Within DD-RSH-CAM+SOC, rhombohedral O8Pb3Ta2 (R-3m) is found to have a calculated direct band gap of 4.822 eV. tetragonal NiRu5Ti (P4/mmm) was studied in DFT-HSE06, where its E_form equals 0.27 eV/atom. LaRuCuB2 (I-4m2) was studied in DFT (LDA), where its DOS near E_F (about ±0.2 eV) equals 0.467 states/eV per atom. CuZn2AlTe4 (I-42m) was studied in DFT-PBEsol (remark: doubtful), where its static dielectric constant ε_0 equals 11.6. Within PBEsol+D3, rhombohedral GaInSSe2 (R3m) is found to have an E_form of -0.64 eV/atom. tetragonal BaO6Sb2 (P4/mmm) (ε_biax = -1% in the (001) plane) was studied in PET-OMAD-S (machine-learned potential) (remark: without LO-TO splitting), where its top zone-centre optical mode equals 868 cm⁻¹. monoclinic AuBr4InRb2 (P2/m) was studied in DFT-r2SCAN (remark: without LO-TO splitting), where its top zone-centre optical mode equals 210 cm⁻¹. monoclinic ordered WAl0.5In0.5O4 (Cm) was studied in DFT-PBEsol, where its shear modulus (VRH average) equals 108.4 GPa, its Hill-averaged Young's modulus equals 279.7 GPa, its maximum phonon frequency at Γ (simulation cell) equals 844.7 cm⁻¹, its ΔH_mix relative to WAlO4 (C2/m) and WInO4 (C2/m) equals 16.61 meV per atom, its ν (Hill average) equals 0.290 and its polycrystalline longitudinal elastic wave velocity v_l equals 6.716 km s⁻¹.